{"formula": "phosphosilicate glass with one P to eight Si (modelled as Si32P4O74)", "case": "reaction P=O + HCl → P(Cl)-OH of one molecule with one P=O bond, at one 1.45 Å bond picked as typical, with the attacked P bonded to O at 1.45, O at 1.57, O at 1.58 and O at 1.58 Å, and the double bond's O to 1 P, in the product", "xc": "r2SCAN+rVV10", "remark": "the glass is a bond-switching model", "Bader charge on the attacked P atom [e]": 3.55, "Bader net atomic charge q(O) of the double-bond oxygen [e]": -1.41, "Bader charge of the molecule-derived Cl [e]": -0.57, "QTAIM charge of the transferred H atom [e]": 0.66}